Crystal; Case; Theory; Remark; Result
Ru(0001) with one fcc-bound H atom per top-layer Ru atom; "Ta atom (in C10H31N5Ta, which has no bond to the surface; bonded to 5 N) of reacted Ta(NMe2)5 (turned into C10H31N5Ta (with H from the slab, with no bond to the surface)), coverage 0.99 per nm²"; PBEsol ΔSCF on r²SCAN+rVV10 geometries; "its lab check passed, but had no case like this; its calibration, in a metal, may not carry over; other products may be lower; the hole is probably overscreened in this small cell; a charge-transfer final state, so the main line may lie higher; less sure for a transition metal in a compound"; Ta 4f7/2 XPS peak position on a Fermi-referenced binding-energy scale calibrated with one measured line 24.68 eV
amorphous SiO2 film surface with an areal OH density of 4.1/nm²; "tricarbonyl(2,3-dimethylbutadiene)ruthenium adsorbed on a full inhibitor layer of acetic acid (bound by AcOH + OH* → C2H3O2* + H2O; 3.4 per nm²), less one molecule per cell,, 1.45 nm² cell, gas at 10 Pa"; transition-state theory on optB88-vdW//r²SCAN+rVV10; "not checked against measurements; one patch of a glass that a learned potential made; the slab has a lower form; with estimated vibrations"; lg θ_eq for molecular adsorption at 250 °C, with no reactions considered -6.0
bare Ir(111); C atom (bonded to 3 H and S) of intact adsorbed MeSH, coverage 0.98 per nm²; r²SCAN ΔSCF on r²SCAN+rVV10 geometries; not checked against measurements; "core-level C 1s binding-energy shift (relative to C bonded to 3 H and S in gaseous MeSH, after adding the adsorbate-free surface's work function) -1.22 eV; initial-state part of the C 1s shift (relative to C bonded to 3 H and S in gaseous MeSH, after adding the adsorbate-free surface's work function) 1.45 eV; final-state (screening) part of the C 1s shift (relative to C bonded to 3 H and S in gaseous MeSH, after adding the adsorbate-free surface's work function) -2.67 eV"
peroxide defect formed by hole self-trapping (charge state +2) in amorphous In-Ga-Zn-O (In:Ga:Zn = 10:1:1); on atoms within a few Å of an O site at the top of the valence band, originally bonded to In at 2.04 Å, In at 2.06 Å, In at 2.11 Å; HISS; "a learned potential made the glass; not checked against measurements, and a related check on crystals missed; one site in one model"; "transition level ε(2+/0) measured down from the CBM 1.54 eV; transition level ε(2+/0) measured from the VBM 1.40 eV"
the reaction Si(CH3)3(OH)* → Si(CH3)2(OH)* + CH3* on Mo(110); -; optB88-vdW//rev-vdW-DF2; not checked against measurements; ΔE_r (each adsorbed species calculated separately) -0.76 eV
reaction Rh(EtCp)(chd)(g) + 2 HCHO(g) → Rh(s) + C6H6(g) + 7/2 C2H2(g) + 2 CO(g) + 4 H2(g); chd: 1,3-cyclohexadiene; optB88-vdW//rev-vdW-DF2; this method missed its lab check, putting depositions too far uphill; "ZPE-uncorrected reaction energy (electronic energies only) 8.80 eV; reaction free energy at 200 °C with each gas at 1 bar 2.48 eV; reaction free energy at 300 °C with each gas at 1 bar 1.40 eV; reaction free energy at 400 °C with each gas at 1 bar 0.30 eV"
β-silicon nitride; phosphorus incorporated on the silicon sublattice complexed with boron incorporated on the silicon sublattice, charge 0, C1 symmetry, local vibrational mode: the 2nd highest of 6, mostly of atoms other than the defect's P and B, in a phonon gap; RPBE at r²SCAN's lattice; its lab check passed, but had no case like this; harmonic frequency ω 819 1/cm
aqueous scission of the aluminum–oxygen bond in Al(OH)F(H2O)-OAl(OH)2(H2O) (a molecular model for Al2O3) by HF in the presence of H3O⁺; 3 further explicit waters, etchant at 1 mol/L, its parts already together, a path on which the metal first binds the new group; PBE0-D3(BJ)/SMD//B3LYP-D4; "this method missed its lab check; the metal has fewer neighbors than in many solids, so may react far more easily than its film; the metal may hold too few waters; ωB97M-V's barriers on metals are below measured ones; forms with a further bridge, which can be much lower, were left out"; "activation free energy at 25 °C (largest rise from the reactants or any earlier minimum) 47.8 kJ/mol; log10 of the per-bond transition state theory rate in s⁻¹ at 25 °C with 1 M preformed etchant complex 4.4"